Calculated properties

## AuSe2 [P21/m]
r²SCAN results
ρλ product along the least favorable axis: 350 ×10⁻¹⁶ Ω m²

## PuPaP2 [R-3m]
r²SCAN results
absorptive part ε2 of the interband dielectric function averaged from 800 to 2500 nm: 25

## Rh3HoB [Pm-3m]
r²SCAN results
Ho 5d PDOS per atom integrated over occupied states: 2.0
mean energy of the filled holmium 5d states measured from the Fermi level: -2.68 eV
Rh 4d PDOS per atom integrated over occupied states: 8.3
mean energy of the filled rhodium 4d states measured from the Fermi level: -2.59 eV
B 2p PDOS per atom integrated over occupied states: 2.4
mean energy of the filled boron 2p states measured from the Fermi level: -4.40 eV

## LaTl2RbCl6 [R3]
r2SCAN shifted to the HSE06 gap with spin–orbit coupling results
n⊥c (λ = 589 nm): 1.82
refractive index nc at 589 nm: 1.79